Crystal, Space group, Case, Method, Remark, Result, measured
zinc-blende Ge0.5Si0.5, -, Nb substituting for Si, DD-RSH-CAM, less sure for a partly filled d or f shell, acceptor level (0/−) above E_v 0.51 eV; acceptor level (0/−) below E_c 0.50 eV, -
3C-silicon carbide, F-43m, Zn substituting for Si, DD-RSH-CAM, a charge may not be stable, donor level (+/0) above E_v 0.48 eV; donor level (+/0) below E_c 1.96 eV; acceptor level (0/−) above E_v 0.97 eV; acceptor level (0/−) below E_c 1.47 eV; double acceptor level (−/2−) above E_v 1.51 eV; double acceptor level (−/2−) below E_c 0.93 eV, -
cristobalite-like germanium diselenide, I-42d, Sb substituting for Se, G0W0 from r2SCAN + r2SCAN+rVV10 relaxation energies, not converged with the cell's size; not checked against measurements, donor level (+/0) above E_v 0.93 eV; acceptor level (0/−) above E_v 1.78 eV, -
cassiterite (tin dioxide), -, Au at an interstitial site, G0W0 from r2SCAN + r2SCAN relaxation energies, "a lower state may be missing; spin-orbit coupling matters here, and is left out; less sure for a partly filled d or f shell; a charge may not be stable; an unsure finite-size correction; the carriers may be the host's own; the host's gap may be too narrow; not converged with the cell's size; not checked against measurements", transition level (4+/3+) above E_v -0.28 eV, -
interstitial O in amorphous In-Ga-Zn oxide (In:Ga:Zn = 2:3:1), -, "at a site where it rests at charge 0 as a peroxide ion, with O bonded to Ga at 1.97 Å, In at 2.33 Å, In at 2.58 Å, and O bonded to In at 2.29 Å, In at 2.43 Å", DFT (r2SCAN), "a learned potential made the glass; not checked against measurements, and a related check on crystals missed; one site in one model", transition level (0/2−) above E_v 0.63 eV, -
gold adatom defect on an unsupported 2H-MoS2 monolayer with 2% in-plane biaxial tensile strain, -, -, r2SCAN+rVV10 + SOC, such values missed their lab check, donor level (+/0) above E_v 0.29 eV; donor level (+/0) below E_c 1.00 eV; ε(+1/0) vs. vacuum -5.72 eV; acceptor level (0/−) above E_v 1.65 eV; acceptor level (0/−) below E_c -0.36 eV; ε(0/-1) vs. vacuum -4.36 eV, -
CO on P's site in free-standing monolayer phosphorene, -, -, r2SCAN+rVV10 + SOC, depends on the cell's size; such values missed their lab check, donor level (+/0) above E_v -0.29 eV; donor level (+/0) below E_c 1.32 eV; ε(+1/0) vs. vacuum -5.48 eV, -
magnesium interstitial in amorphous SiBCN with 8% hydrogen, -, mean of per-cell minimum-energy sites, HSE06 on r2SCAN geometries, "not checked against measurements; the glass is a bond-switching model; the guest binds to a flaw of the glass in some cells; a charge between them is left out, as it didn't stay on the guest", transition level (2+/0) above E_v 0.71 eV, -
β-silicon nitride, -, Ce substituting for Si, r2SCAN with HSE06 band edges, less sure for a partly filled d or f shell; a charge may not be stable; the carriers may be the host's own; the host's gap may be too narrow; not checked against measurements, double acceptor level (−/2−) above E_v 5.72 eV; double acceptor level (−/2−) below E_c 0.04 eV, -
1T-hafnium disulfide, -, O at an interstitial site, hybrid DFT (HSE06), a lower state may be missing; this method missed its lab check, transition level (0/2−) above E_v 1.40 eV; transition level (0/2−) below E_c 0.43 eV, -
ordered Ge0.25Si0.75, P-4m2, "Ti at an interstitial site, chemically ordered alloy", DD-RSH-CAM, not converged with the cell's size; a lower state may be missing; a less sure level; may be too deep; less sure for a partly filled d or f shell; this method missed its lab check, donor level (+/0) above E_v 0.89 eV; donor level (+/0) below E_c 0.01 eV, -
bixbyite scandium oxide, -, "Mo substituting for Sc, substitutional site 8a, coordination number 6 with O ligands, mean bond length at the site 2.12 Å", DD-RSH-CAM, less sure for a partly filled d or f shell; the host's gap may be too wide, acceptor level (0/−) above E_v 6.54 eV; acceptor level (0/−) below E_c 0.74 eV, -
an adatom of F on free-standing monolayer 1T-HfSe2, -, -, hybrid DFT (HSE06), "a shallow level, mostly set by the cell's size; depends on the cell's size; such values missed their lab check", acceptor level (0/−) above E_v 0.21 eV; acceptor level (0/−) below E_c 1.15 eV; ε(0/-1) vs. vacuum -5.92 eV, -
Mo_i in Si-rich a-SiN:H with 13 at.% H, -, mean of per-cell minimum-energy sites, DD-PBE0 on r2SCAN geometries, not checked against measurements; the glass is a bond-switching model; charge or spin leaves the guest in some cells; inside a band, transition level (4+/3+) above E_v -0.85 eV, -
diamond cubic silicon, -, "substitutional Nb impurity, energetically preferred configuration in each charge state", DD-r2SCAN, -, acceptor level (0/−) above E_v 0.56 eV; pressure coefficient of ε(0/-1) − E_V -2 meV/GPa; pressure derivative of the (0/-1) level depth below the conduction-band minimum -15 meV/GPa, "Si (Fd-3m): defect level below the conduction band 0.28 eV (for Nb, acceptor, Nb implanted, junction space-charge techniques)"
diamond-cubic germanium, -, "substitutional Os impurity, N↑ − N↓ equivalent to 0 μB at q = 0 and 1 μB at q = -1", hybrid DFT (HSE06), -, acceptor level (0/−) above E_v 0.78 eV; acceptor level (0/−) below E_c 0.01 eV, -